Crystal & Symmetry & Case & Theory & Remark & Result \\
\hline
Mo & Im-3m & free-standing 0.22 nm thick (110) film, 1 atomic layer, 300 K, current along [1-1-1] & PBEsol + non-self-consistent spin-orbit coupling on rescaled r2SCAN geometries & not checked against measurements; the relaxation wasn't fully converged; functionals differ widely on its moments & ballistic electrical conductance per unit transverse length 10.3 G₀/nm; Sharvin conductance per unit cross section GSh/A 3.59 ×10¹⁵ S/m²; Sharvin conductance per unit area relative to the bulk value 2.81; conductivity relative to bulk at the same constant relaxation time 2.22 \\
MoP & P-6m2 & free-standing 1.11 nm thick (0001) film, 7 atomic layers, both faces Mo-terminated, with 5.5 F atoms/nm² adsorbed in an ordered layer on the top face, 300 K, current along [1-100] & RPBE on rescaled r2SCAN geometries & not checked against measurements; functionals differ widely on its moments & ballistic conductance per width G/W at -0.2 eV relative to the Fermi level 9.81 G₀/nm; ballistic conductance per width G/W at -0.1 eV relative to the Fermi level 9.56 G₀/nm; ballistic conductance per width G/W at +0.1 eV relative to the Fermi level 7.96 G₀/nm; ballistic conductance per width G/W at +0.2 eV relative to the Fermi level 7.77 G₀/nm \\
tetragonal molybdenum disilicide & I4/mmm & free-standing (110) nanofilm (thickness 1.81 nm), slab of 8 atomic layers, ordered H adlayer (5.6 atoms/nm²) on the top surface, 300 K, transport along [11̄1̄] & r²SCAN & not checked against measurements & ballistic conductance per width G/W at -0.2 eV relative to the Fermi level 7.59 G₀/nm; ballistic conductance per width G/W at -0.1 eV relative to the Fermi level 5.99 G₀/nm; ballistic conductance per width G/W at +0.1 eV relative to the Fermi level 5.82 G₀/nm; ballistic conductance per width G/W at +0.2 eV relative to the Fermi level 6.08 G₀/nm \\
cubic nickel disilicide & Fm3̄m & free-standing (111) nanofilm (thickness 0.31 nm), [101̄] transport at 300 K, 3 atomic layers, two Si-terminated surfaces with an as-cut outer Si–Ni interlayer distance of 0.78 Å & RPBE on rescaled r2SCAN geometries & not checked against measurements & ballistic conductance per width G/W at -0.2 eV relative to the Fermi level 3.11 G₀/nm; ballistic conductance per width G/W at -0.1 eV relative to the Fermi level 3.73 G₀/nm; ballistic conductance per width G/W at +0.1 eV relative to the Fermi level 4.35 G₀/nm; ballistic conductance per width G/W at +0.2 eV relative to the Fermi level 4.47 G₀/nm \\
Ru & P63/mmc & free-standing 2.35 nm thick (10-10) film, 20 atomic layers, both faces Ru-terminated and cut 0.78 Å above the next layer, 300 K, current along [1-210] & PBEsol on rescaled r2SCAN geometries & not checked against measurements; functionals differ widely on its moments & ballistic conductance per width G/W at -0.2 eV relative to the Fermi level 38.5 G₀/nm; ballistic conductance per width G/W at -0.1 eV relative to the Fermi level 38.1 G₀/nm; ballistic conductance per width G/W at +0.1 eV relative to the Fermi level 38.1 G₀/nm; ballistic conductance per width G/W at +0.2 eV relative to the Fermi level 39.7 G₀/nm \\
cubic rhodium & Fm3̄m & free-standing (100) nanofilm (thickness 0.38 nm), at 300 K, for charge transport in the [011] direction in a slab of 2 atomic planes & r²SCAN & not checked against measurements; magnetic here, unlike the bulk, perhaps spuriously; functionals differ widely on its moments & ballistic electrical conductance per unit transverse length 9.47 G₀/nm; Sharvin conductance per unit cross section GSh/A 1.93 ×10¹⁵ S/m²; Sharvin conductance per unit area relative to the bulk value 0.834; conductivity relative to bulk at the same constant relaxation time 0.578; majority-spin fraction of the ballistic conductance 38 % \\
NbAs & I41md & free-standing 0.59 nm thick (001) film, 4 atomic layers, unlike faces with the top one Nb-terminated, with 8.3 F atoms/nm² adsorbed in an ordered layer on the top face, 300 K, current along the more conductive in-plane <100> axis & r²SCAN & not checked against measurements; magnetic here, unlike the bulk, perhaps spuriously; functionals differ widely on its moments & ballistic conductance per width G/W at -0.2 eV relative to the Fermi level 3.88 G₀/nm; ballistic conductance per width G/W at -0.1 eV relative to the Fermi level 3.20 G₀/nm; ballistic conductance per width G/W at +0.1 eV relative to the Fermi level 2.56 G₀/nm; ballistic conductance per width G/W at +0.2 eV relative to the Fermi level 3.02 G₀/nm \\
cubic nickel monoaluminide & Pm3̄m & free-standing (100) nanofilm (thickness 0.72 nm), thickness 5 atomic layers, two Al-terminated surfaces, plus an ordered top-side Cl adlayer, areal density 6.1 at./nm², T = 300 K, I ∥ [011] & PBEsol on rescaled r2SCAN geometries & not checked against measurements & ballistic conductance per width G/W at -0.2 eV relative to the Fermi level 9.37 G₀/nm; ballistic conductance per width G/W at -0.1 eV relative to the Fermi level 8.36 G₀/nm; ballistic conductance per width G/W at +0.1 eV relative to the Fermi level 8.95 G₀/nm; ballistic conductance per width G/W at +0.2 eV relative to the Fermi level 9.49 G₀/nm \\
hexagonal osmium & P6₃/mmc & free-standing (101̄0) nanofilm (thickness 3.09 nm), thickness 26 atomic layers, two Os-terminated surfaces, each cut 0.79 Å above the underlying layer, T = 300 K, I ∥ [12̄10] & PBEsol on rescaled r2SCAN geometries & not checked against measurements; functionals differ widely on its moments & ballistic electrical conductance per unit transverse length 44.7 G₀/nm; Sharvin conductance per unit cross section GSh/A 1.13 ×10¹⁵ S/m²; Sharvin conductance per unit area relative to the bulk value 0.948; conductivity relative to bulk at the same constant relaxation time 0.799 \\
hexagonal tungsten carbide & P6̄m2 & free-standing (101̄0) nanofilm (thickness 0.76 nm), 6-atomic-layer slab, asymmetrically terminated, topmost layer C, 300 K, J ∥ [0001] & PBEsol + non-self-consistent spin-orbit coupling on rescaled r2SCAN geometries & not checked against measurements; a lower magnetic state may have been missed; functionals differ widely on its moments & ballistic conductance per width G/W at -0.2 eV relative to the Fermi level 8.57 G₀/nm; ballistic conductance per width G/W at -0.1 eV relative to the Fermi level 9.39 G₀/nm; ballistic conductance per width G/W at +0.1 eV relative to the Fermi level 8.87 G₀/nm; ballistic conductance per width G/W at +0.2 eV relative to the Fermi level 8.66 G₀/nm \\
cubic rhodium aluminide & Pm3̄m & free-standing (110) nanofilm (thickness 1.05 nm), slab of 5 atomic layers, ordered Cl adlayer (8 atoms/nm²) on the top surface, 300 K, transport along [11̄0] & r²SCAN & not checked against measurements; the adsorbed atoms are so close that they probably repel and overlap & ballistic conductance per width G/W at -0.2 eV relative to the Fermi level 5.35 G₀/nm; ballistic conductance per width G/W at -0.1 eV relative to the Fermi level 5.18 G₀/nm; ballistic conductance per width G/W at +0.1 eV relative to the Fermi level 4.46 G₀/nm; ballistic conductance per width G/W at +0.2 eV relative to the Fermi level 4.30 G₀/nm \\
tetragonal copper dialuminide & I4/mcm & free-standing (110) nanofilm (thickness 1.13 nm), [11̄1̄] transport at 300 K, 11 atomic layers, two Al-terminated surfaces with an as-cut outer Al–Cu interlayer distance of 0.77 Å & PBEsol on rescaled r2SCAN geometries & not checked against measurements & ballistic electrical conductance per unit transverse length 13.2 G₀/nm; Sharvin conductance per unit cross section GSh/A 0.900 ×10¹⁵ S/m²; Sharvin conductance per unit area relative to the bulk value 0.916; conductivity relative to bulk at the same constant relaxation time 0.807 \\
Ta & Im-3m & free-standing 0.94 nm thick (110) film, 4 atomic layers, 300 K, current along [001] & PBEsol + non-self-consistent spin-orbit coupling on rescaled r2SCAN geometries & not checked against measurements & ballistic electrical conductance per unit transverse length 19.3 G₀/nm; Sharvin conductance per unit cross section GSh/A 1.61 ×10¹⁵ S/m²; Sharvin conductance per unit area relative to the bulk value 0.867; conductivity relative to bulk at the same constant relaxation time 0.747 \\
cubic cobalt disilicide & Fm3̄m & free-standing (111) nanofilm (thickness 1.23 nm), [12̄1] transport at 300 K, 12 atomic layers, two Si-terminated surfaces with an as-cut outer Si–Co interlayer distance of 0.77 Å & RPBE on rescaled r2SCAN geometries & not checked against measurements & ballistic conductance per width G/W at -0.2 eV relative to the Fermi level 13.4 G₀/nm; ballistic conductance per width G/W at -0.1 eV relative to the Fermi level 13.3 G₀/nm; ballistic conductance per width G/W at +0.1 eV relative to the Fermi level 11.9 G₀/nm; ballistic conductance per width G/W at +0.2 eV relative to the Fermi level 10.1 G₀/nm \\
tetragonal titanium trialuminide & I4/mmm & free-standing (112) nanofilm (thickness 0.46 nm), D022 structure, 2 atomic layers, 300 K, current along [1-10] & r²SCAN & not checked against measurements; magnetic here, unlike the bulk, perhaps spuriously; functionals differ widely on its moments & ballistic electrical conductance per unit transverse length 1.95 G₀/nm; Sharvin conductance per unit cross section GSh/A 0.330 ×10¹⁵ S/m²; Sharvin conductance per unit area relative to the bulk value 0.669; conductivity relative to bulk at the same constant relaxation time 0.417; max(Gup, G_down)/G_total in the ballistic limit 50 % \\
TaP & I41md & free-standing 1.74 nm thick (112) film, 16 atomic layers, unlike faces with the top one Ta-terminated, 300 K, current along [1-10] & RPBE on rescaled r2SCAN geometries & not checked against measurements; functionals differ widely on its moments & ballistic conductance per width G/W at -0.2 eV relative to the Fermi level 2.65 G₀/nm; ballistic conductance per width G/W at -0.1 eV relative to the Fermi level 3.68 G₀/nm; ballistic conductance per width G/W at +0.1 eV relative to the Fermi level 3.27 G₀/nm; ballistic conductance per width G/W at +0.2 eV relative to the Fermi level 3.40 G₀/nm \\
hexagonal tantalum nitride & P6̄m2 & free-standing (0001) nanofilm (thickness 1.3 nm), thickness 9 atomic layers, two Ta-terminated surfaces, T = 300 K, I ∥ [11̄00] & RPBE on rescaled r2SCAN geometries & not checked against measurements; functionals differ widely on its moments & ballistic conductance per width G/W at -0.2 eV relative to the Fermi level 11.0 G₀/nm; ballistic conductance per width G/W at -0.1 eV relative to the Fermi level 10.1 G₀/nm; ballistic conductance per width G/W at +0.1 eV relative to the Fermi level 7.06 G₀/nm; ballistic conductance per width G/W at +0.2 eV relative to the Fermi level 5.58 G₀/nm \\
RuSi & Pm-3m & free-standing 0.76 nm thick (111) film, 9 atomic layers, both faces Si-terminated, 300 K, current along [10-1] & RPBE on rescaled r2SCAN geometries & not checked against measurements & ballistic conductance per width G/W at -0.2 eV relative to the Fermi level 7.41 G₀/nm; ballistic conductance per width G/W at -0.1 eV relative to the Fermi level 7.43 G₀/nm; ballistic conductance per width G/W at +0.1 eV relative to the Fermi level 5.40 G₀/nm; ballistic conductance per width G/W at +0.2 eV relative to the Fermi level 3.69 G₀/nm \\
cubic aluminum & Fm3̄m & free-standing (111) nanofilm (thickness 3.91 nm), at 300 K, for charge transport in the [12̄1] direction in a slab of 17 atomic planes & PBEsol on rescaled r2SCAN geometries & not checked against measurements & ballistic electrical conductance per unit transverse length 62.6 G₀/nm; Sharvin conductance per unit cross section GSh/A 1.23 ×10¹⁵ S/m²; Sharvin conductance per unit area relative to the bulk value 0.820; conductivity relative to bulk at the same constant relaxation time 0.675 \\
Cu & Fm-3m & free-standing 1.86 nm thick (111) film, 9 atomic layers, with 9 H atoms/nm² adsorbed in an ordered layer on the top face, 300 K, current along [1-21] & r²SCAN & not checked against measurements & ballistic conductance per width G/W at -0.2 eV relative to the Fermi level 22.4 G₀/nm; ballistic conductance per width G/W at -0.1 eV relative to the Fermi level 22.0 G₀/nm; ballistic conductance per width G/W at +0.1 eV relative to the Fermi level 20.8 G₀/nm; ballistic conductance per width G/W at +0.2 eV relative to the Fermi level 20.5 G₀/nm \\
cubic ruthenium aluminide & Pm3̄m & free-standing (110) nanofilm (thickness 0.63 nm), slab of 3 atomic layers, ordered Cl adlayer (7.9 atoms/nm²) on the top surface, 300 K, transport along [11̄0] & RPBE on rescaled r2SCAN geometries & not checked against measurements; functionals differ widely on its moments; the adsorbed atoms are so close that they probably repel and overlap & ballistic electrical conductance per unit transverse length 4.05 G₀/nm; Sharvin conductance per unit cross section GSh/A 0.489 ×10¹⁵ S/m²; Sharvin conductance per unit area relative to the bulk value 0.369; conductivity relative to bulk at the same constant relaxation time 0.251; ballistic conductance ratio G/G_clean (same crystallographic direction) 0.559 \\
cubic PtAl & P2₁3 & free-standing (110) nanofilm (thickness 1.03 nm), 18 atomic layers thick, Al outermost and Al/Pt second on each side, 0.65 Å apart before relaxation, current in the [001] direction at 300 K & PBEsol + non-self-consistent spin-orbit coupling on rescaled r2SCAN geometries & not checked against measurements & ballistic conductance per width G/W at -0.2 eV relative to the Fermi level 4.96 G₀/nm; ballistic conductance per width G/W at -0.1 eV relative to the Fermi level 4.67 G₀/nm; ballistic conductance per width G/W at +0.1 eV relative to the Fermi level 4.68 G₀/nm; ballistic conductance per width G/W at +0.2 eV relative to the Fermi level 4.87 G₀/nm \\
IrAl & Pm-3m & free-standing 2.33 nm thick (110) film, 11 atomic layers, 300 K, current along [1-10] & r²SCAN & not checked against measurements & ballistic electrical conductance per unit transverse length 7.67 G₀/nm; Sharvin conductance per unit cross section GSh/A 0.255 ×10¹⁵ S/m²; Sharvin conductance per unit area relative to the bulk value 0.834; conductivity relative to bulk at the same constant relaxation time 0.696 \\
tetragonal niobium phosphide & I4₁md & free-standing (112) nanofilm (thickness 1.09 nm), 10-atomic-layer slab, asymmetrically terminated, topmost layer Nb, 300 K, J ∥ [11̄0] & RPBE on rescaled r2SCAN geometries & not checked against measurements; functionals differ widely on its moments & ballistic conductance per width G/W at -0.2 eV relative to the Fermi level 3.13 G₀/nm; ballistic conductance per width G/W at -0.1 eV relative to the Fermi level 3.14 G₀/nm; ballistic conductance per width G/W at +0.1 eV relative to the Fermi level 3.48 G₀/nm; ballistic conductance per width G/W at +0.2 eV relative to the Fermi level 3.64 G₀/nm \\